DFT results

At the ωB97M-V/SMD//B3LYP-D4 level, INT1 of Br2 oxidation of the Ga-N bond in the GaN cluster model GaCl2(H2O)-NH2 in water (3 further explicit waters, etchant at 1 mol/L, multistep oxidation; at this point: with the bond whole and no new group other than water on the metal) shows a Wiberg bond order between the central Ga and the leaving N of 0.55, an IAO atomic charge at the Ga centre of 1.06 e and a net atomic charge of the leaving N from IAO population analysis of -0.80 e.
At the ωB97M-V/SMD//B3LYP-D4 level, the second transition state for Ga–N bond breaking in GaN wet etching by aqueous F⁻ (cluster model GaCl2(H2O)-NHGa(OH)2(H2O)) (3 further explicit waters, etchant at 1 mol/L, a path on which the metal first binds the new group; at this point: Ga-N breaks) shows a Wiberg bond order between the central Ga and the leaving N of 0.07, an IAO atomic charge at the Ga centre of 1.09 e and a net atomic charge of the leaving N from IAO population analysis of -1.00 e.